Calculated properties

Formula  System  Functional  Result
w-AlN  Pt dopant on an Al site (Pt(Al)), charge +2, spin 1/2, about Cs symmetry  PBEsol on HSE06 geometries  combined contribution of all aluminum atoms to the net spin magnetisation 0.07 electrons; combined contribution of all nitrogen atoms to the net spin magnetisation 0.56 electrons; combined contribution of all platinum atoms to the net spin magnetisation 0.38 electrons
theta-Al₂O₃  N-vacancy pair (N(O)–V(Al)), charge 0, spin 1, on the Al site with 4 O at a mean 1.77 Å and the O site with 3 Al at a mean 1.83 Å, about Cs symmetry  DD-PBE0 on HSE06 geometries  combined contribution of all aluminum atoms to the net spin magnetisation 0.05 electrons; combined contribution of all nitrogen atoms to the net spin magnetisation 1.43 electrons; combined contribution of all oxygen atoms to the net spin magnetisation 0.51 electrons